First-principles data

## Hf8CN4 (space group R-3m)
r²SCAN results
electronic density of states at the Fermi level N(EF): 0.45 per eV per atom

## Li2CoCrO4 (space group P2/m)
r²SCAN results
average spin moment per Cr atom including induced moments: 2.95 μB

## Pa3Hg (space group P4/mmm)
r²SCAN results
plasma frequency ωp: 5.48 eV
Fermi velocity vF (rms): 4.07 ×10⁵ m/s
ρ·λ: 7.48 ×10⁻¹⁶ Ω m²
smallest intraband plasma frequency: 5.12 eV
maximum plasma energy ħω_p: 6.13 eV
ρ × λ (best axis): 5.91 ×10⁻¹⁶ Ω m²

## VSe2Br2 (space group P-1)
r²SCAN+rVV10 results
electron effective mass at 24° from the a axis: 3.5 m_e
electron effective mass at 16° from the normal to the ac plane: 6.6 m_e
effective mass mn* for electrons 16° away from the c axis: 15 m_e

## La6In5Al (space group Immm)
r²SCAN results
average La Bader charge: 1.17 e
average In Bader charge: -1.16 e
average Al Bader charge: -1.24 e

## AuSeBr (space group Pnma)
r²SCAN+rVV10 results
formation energy from the elements: -0.19 eV per atom

## Ti3NbPd (space group C2/m)
r²SCAN results
magnitude of the Pd quadrupole coupling constant: 103 MHz
highest pure quadrupole resonance frequency of palladium: 27.4 MHz

## PbInGaF6 (space group P312)
r²SCAN results
energy above the convex hull: 93 meV per atom
cohesive energy Ec: 3.97 eV per atom
calculated density: 5.09 g/cc
E_form (SOC): -2.444 eV per atom